{"compound": "Ni2H2O", "space_group": "P-3m1, No. 164", "method": "r2SCAN+rVV10", "density [g/cm³]": 5.93, "energy above competing phases [meV/atom]": 218, "cohesive energy [eV/atom]": 3.89, "states at Fermi level [per eV per atom]": 0.11}
{"compound": "VMnBO4", "space_group": "Pnma, No. 62", "method": "HSE06", "remark": "the magnetic order is undecided", "magnetic moment [μB per atom]": 0.00}
{"compound": "GaCu2O4", "space_group": "Imma, No. 74", "method": "r2SCAN+U", "largest atomic moment [μB]": 0.98, "magnetisation [T]": 0.00, "lead of parallel spins over the best other order [meV per magnetic atom]": -1}
{"compound": "LiPd2Al", "space_group": "I4/mmm", "system": "(301) surface", "method": "r2SCAN", "surface energy [J/m²]": 1.44}
{"compound": "MnZr2S4", "space_group": "Fd-3m", "method": "r2SCAN", "bulk modulus [GPa]": 86}
{"compound": "SrCo2P2", "space_group": "I4/mmm", "method": "PBEsol", "density [g/cm³]": 5.59, "energy above competing phases [meV/atom]": -67, "states at Fermi level [per eV per atom]": 0.68}
{"compound": "TaFe2As3", "space_group": "Amm2", "method": "r2SCAN+rVV10", "formation energy [eV per atom]": -0.25}
{"compound": "Ag2AlO4B", "space_group": "P2_1, No. 4", "method": "r2SCAN", "formation energy [eV per atom]": -1.84}